crystal, space group, case, theory, remark, result
Y6GeTe3Se2, C2/m, -, r2SCAN, -, density of states within about 0.4 eV of the Fermi energy 0.394 states/eV per atom
Al3AgTi2, R-3m, "Sn-on-Al substitution, on 1 of 12 sublattice sites", LDA, -, density of states within about 0.4 eV of the Fermi energy 0.876 states/eV per atom; total magnetic moment per cell 0.002 Bohr magnetons; largest local magnetic moment (spin contribution) 0.001 Bohr magnetons
PtCo2Hf5, Fmmm, -, r2SCAN, -, density of states within about 0.4 eV of the Fermi energy 0.974 states/eV per atom
Ga3In4As2Sb5, P1, "neutral Ga-on-As antisite defect (next to 1 Ga and 5 In), 28-atom supercell", LDA, -, density of states within about 0.4 eV of the Fermi energy 0.506 states/eV per atom
Fe5Co3B4, Cm, "Mn substituting for Fe (site 4 of 5), 1 in 15", HSE06, -, density of states within about 0.4 eV of the Fermi energy 0.287 states/eV per atom; spin polarization near EF -17.99 %; total magnetic moment per cell 53.96 Bohr magnetons; largest local magnetic moment (spin contribution) 3.226 Bohr magnetons
V2MgO4, I4_1/amd, "Ag-on-Mg substitution, on 1 of 4 sublattice sites", HSE06, not the ground state, density of states within about 0.4 eV of the Fermi energy 0.068 states/eV per atom; spin polarization near EF 100 %; total magnetic moment per cell 15 Bohr magnetons; largest local magnetic moment (spin contribution) 1.659 Bohr magnetons
Ta2CrFe3, R-3m, "neutral Cr vacancy, 24-atom cell", rMS-RPBEl, -, density of states within about 0.4 eV of the Fermi energy 0.988 states/eV per atom; spin polarization near EF 9.44 %; total magnetic moment per cell 22.08 Bohr magnetons; largest local magnetic moment (spin contribution) 1.973 Bohr magnetons
NbVF6, Fm-3m, -, rMGGAC, not the ground state, density of states within about 0.4 eV of the Fermi energy 0.653 states/eV per atom; spin polarization near EF -54.28 %; largest local magnetic moment (spin contribution) 2.621 Bohr magnetons
CuNiSr2, R3m, "neutral Sr-site vacancy (site 2 of 2), 28-atom supercell", r2SCAN, -, density of states within about 0.4 eV of the Fermi energy 0.670 states/eV per atom
Ti6GeSi2, P31m, "neutral Ti-site vacancy (4-fold site), 54-atom supercell", N12, -, density of states within about 0.4 eV of the Fermi energy 0.864 states/eV per atom
WNb5C3N3, P3m1, "neutral N-site vacancy (site 1 of 3), 48-atom supercell", PBEsol, -, density of states within about 0.4 eV of the Fermi energy 0.372 states/eV per atom
Ba4Mg5La, P4/mmm, "neutral H interstitial, 40-atom cell", mTASK, -, density of states within about 0.4 eV of the Fermi energy 0.749 states/eV per atom
NiZr3, Cmcm, "Zn-on-Ni substitution, on 1 of 6 sublattice sites", r²SCAN+rVV10, -, density of states within about 0.4 eV of the Fermi energy 1.053 states/eV per atom
Ga2Cu2NiPdZr2, P-4m2, "Zn-on-Ga substitution, on 1 of 8 sublattice sites", BEEF-vdW, -, density of states within about 0.4 eV of the Fermi energy 0.464 states/eV per atom
Ni2PdSc3, P4/mmm, "Co-on-Ni substitution, on 1 of 8 sublattice sites", r2SCAN, -, density of states within about 0.4 eV of the Fermi energy 0.646 states/eV per atom
Hf6PtAl2, P-62m, "neutral H interstitial, 27-atom cell", HSE12, -, density of states within about 0.4 eV of the Fermi energy 0.470 states/eV per atom
CuY2Mg3, R-3m, "neutral Cu-site vacancy, 24-atom supercell", SOGGA11, -, density of states within about 0.4 eV of the Fermi energy 0.996 states/eV per atom
V3Pd4, P6/mmm, "neutral V vacancy, 28-atom cell", HSE06, -, density of states within about 0.4 eV of the Fermi energy 0.692 states/eV per atom
Ba2P, Cmce, -, PBEsol, -, density of states within about 0.4 eV of the Fermi energy 0.706 states/eV per atom
Al5Ag2Sr, Immm, "Cd-on-Ag substitution, on 1 of 8 sublattice sites", PBEsol, -, density of states within about 0.4 eV of the Fermi energy 0.300 states/eV per atom
W3P, I-42m, -, PBEsol, -, density of states within about 0.4 eV of the Fermi energy 0.596 states/eV per atom
Co6MnTi2As6, R-3, -, BEEF-vdW, -, density of states within about 0.4 eV of the Fermi energy 0.734 states/eV per atom; spin polarization near EF -2.15 %; largest local magnetic moment (spin contribution) 3.840 Bohr magnetons
SrSc2In3, P4/mmm, "Pb substituting for In (14-fold site), 1 in 12", HSE06, -, density of states within about 0.4 eV of the Fermi energy 0.534 states/eV per atom
Zn10AuPt4, C2/m, "neutral Au-on-Pt antisite defect (site 1 of 2), 45-atom supercell", SG4, -, density of states within about 0.4 eV of the Fermi energy 0.330 states/eV per atom
V2Au, Fmmm, -, TM, -, density of states within about 0.4 eV of the Fermi energy 0.872 states/eV per atom
YSi3, I4/mmm, "In-on-Y substitution (17-fold site), on 1 of 8 sublattice sites", OFR2, -, density of states within about 0.4 eV of the Fermi energy 0.352 states/eV per atom
Cu2NbZrSi4, P4mm, -, HSE06, -, density of states within about 0.4 eV of the Fermi energy 0.162 states/eV per atom
γ-zirconium monohydride, -, "Hf-on-Zr substitution, 25% Hf doping", WC, -, density of states within about 0.4 eV of the Fermi energy 0.533 states/eV per atom
Ga2Rh3Ca, P6/mmm, -, SCAN+rVV10, -, density of states within about 0.4 eV of the Fermi energy 0.554 states/eV per atom
NiRh4, I4/m, "neutral Rh-site vacancy, 30-atom supercell", r²SCAN+rVV10, -, density of states within about 0.4 eV of the Fermi energy 1.491 states/eV per atom
Y2Rh3Au, R-3m, "Ni substituting for Au, 1 in 4", LDA, -, density of states within about 0.4 eV of the Fermi energy 0.796 states/eV per atom
GaMn, R-3m, "vanadium-on-Mn substitution (site 1 of 3), on 1 of 13 sublattice sites", r2SCAN, doubtful, density of states within about 0.4 eV of the Fermi energy 0.571 states/eV per atom; spin polarization near EF -40.56 %; total magnetic moment per cell 35.25 Bohr magnetons; largest local magnetic moment (spin contribution) 3.360 Bohr magnetons